an isolated pair of neutral O and Ir atoms, lowest electronic state found, spin-unrestricted by scalar-relativistic r2SCAN => expectation value of S² (1.1 Å apart) 0.76, expectation value of S² (1.2 Å apart) 0.76, expectation value of S² (1.3 Å apart) 0.76, expectation value of S² (1.4 Å apart) 0.77, expectation value of S² (1.5 Å apart) 0.77
pair of neutral B and Tc atoms in vacuum, lowest unrestricted SCF solution located by scalar-relativistic r2SCAN => expectation value of S² (0.4 Å apart) 0.00, expectation value of S² (0.45 Å apart) 0.00, expectation value of S² (0.5 Å apart) 0.00, expectation value of S² (0.6 Å apart) 0.00, expectation value of S² (0.7 Å apart) 0.00, expectation value of S² (0.8 Å apart) 0.00
pair of neutral C and W atoms in vacuum, lowest unrestricted SCF solution located by scalar-relativistic r2SCAN => expectation value of S² (0.5 Å apart) 0.00, expectation value of S² (0.6 Å apart) 2.00, expectation value of S² (0.7 Å apart) 2.00, expectation value of S² (0.8 Å apart) 2.00, expectation value of S² (0.9 Å apart) 6.01, expectation value of S² (1 Å apart) 2.48
pair of neutral Ni and Cd atoms in vacuum, lowest unrestricted SCF solution located by scalar-relativistic r2SCAN => expectation value of S² (0.3 Å apart) 1.00, expectation value of S² (0.35 Å apart) 2.02, expectation value of S² (0.4 Å apart) 2.03, expectation value of S² (0.45 Å apart) 2.25, expectation value of S² (0.5 Å apart) 0.00, expectation value of S² (0.6 Å apart) 0.00
pair of neutral Ga and Ba atoms in vacuum, lowest unrestricted SCF solution located by scalar-relativistic r2SCAN => expectation value of S² (0.7 Å apart) 3.77, expectation value of S² (0.8 Å apart) 3.78, expectation value of S² (0.9 Å apart) 0.77, expectation value of S² (1 Å apart) 0.77, expectation value of S² (1.1 Å apart) 0.76, expectation value of S² (1.2 Å apart) 0.76
an isolated pair of neutral Sb and Os atoms, lowest electronic state found, spin-unrestricted by scalar-relativistic r2SCAN => expectation value of S² (1.5 Å apart) 0.76, expectation value of S² (1.6 Å apart) 0.76, expectation value of S² (1.8 Å apart) 0.77, expectation value of S² (2 Å apart) 0.81, expectation value of S² (2.2 Å apart) 1.01
pair of neutral Cr and As atoms in vacuum, lowest unrestricted SCF solution located by scalar-relativistic r2SCAN => expectation value of S² (0.6 Å apart) 0.75, expectation value of S² (0.7 Å apart) 0.75, expectation value of S² (0.8 Å apart) 0.75, expectation value of S² (0.9 Å apart) 0.75, expectation value of S² (1 Å apart) 0.75, expectation value of S² (1.1 Å apart) 1.30
an isolated pair of neutral Lu and Ir atoms, lowest electronic state found, spin-unrestricted by scalar-relativistic r2SCAN => expectation value of S² (0.45 Å apart) 0.00, expectation value of S² (0.5 Å apart) 2.02, expectation value of S² (0.6 Å apart) 2.00, expectation value of S² (0.7 Å apart) 2.00, expectation value of S² (0.8 Å apart) 2.00, expectation value of S² (0.9 Å apart) 0.16
an isolated pair of neutral Al and Cd atoms, lowest electronic state found, spin-unrestricted by scalar-relativistic r2SCAN => expectation value of S² (0.2 Å apart) 0.75, expectation value of S² (0.25 Å apart) 0.75, expectation value of S² (0.3 Å apart) 0.75, expectation value of S² (0.35 Å apart) 0.76, expectation value of S² (0.4 Å apart) 0.76, expectation value of S² (0.45 Å apart) 0.76
pair of neutral Al and Fe atoms in vacuum, lowest unrestricted SCF solution located by scalar-relativistic r2SCAN => expectation value of S² (1.6 Å apart) 3.99, expectation value of S² (1.8 Å apart) 4.21, expectation value of S² (2 Å apart) 4.02, expectation value of S² (2.2 Å apart) 4.14
pair of neutral C and P atoms in vacuum, lowest unrestricted SCF solution located by scalar-relativistic r2SCAN => expectation value of S² (0.07 Å apart) 3.75, expectation value of S² (0.1 Å apart) 3.75, expectation value of S² (0.125 Å apart) 0.75, expectation value of S² (0.15 Å apart) 0.75, expectation value of S² (0.2 Å apart) 0.75, expectation value of S² (0.25 Å apart) 0.75
pair of neutral P and V atoms in vacuum, lowest unrestricted SCF solution located by scalar-relativistic r2SCAN => expectation value of S² (1.6 Å apart) 2.03, expectation value of S² (1.8 Å apart) 2.13, expectation value of S² (2 Å apart) 2.55
pair of neutral Sr and I atoms in vacuum, lowest unrestricted SCF solution located by scalar-relativistic r2SCAN => expectation value of S² (2.4 Å apart) 0.75, expectation value of S² (2.6 Å apart) 0.75
pair of neutral Mn and Sn atoms in vacuum, lowest unrestricted SCF solution located by scalar-relativistic r2SCAN => expectation value of S² (2.2 Å apart) 5.20, expectation value of S² (2.4 Å apart) 5.46
pair of neutral I and Bi atoms in vacuum, lowest unrestricted SCF solution located by scalar-relativistic r2SCAN => expectation value of S² (0.4 Å apart) 2.01, expectation value of S² (0.45 Å apart) 2.01, expectation value of S² (0.5 Å apart) 2.00, expectation value of S² (0.6 Å apart) 1.01, expectation value of S² (0.7 Å apart) 2.00, expectation value of S² (0.8 Å apart) 6.03
an isolated pair of neutral Be and I atoms, lowest electronic state found, spin-unrestricted by scalar-relativistic r2SCAN => expectation value of S² (0.45 Å apart) 0.75, expectation value of S² (0.5 Å apart) 0.75, expectation value of S² (0.6 Å apart) 0.75, expectation value of S² (0.7 Å apart) 0.75, expectation value of S² (0.8 Å apart) 0.75, expectation value of S² (0.9 Å apart) 0.76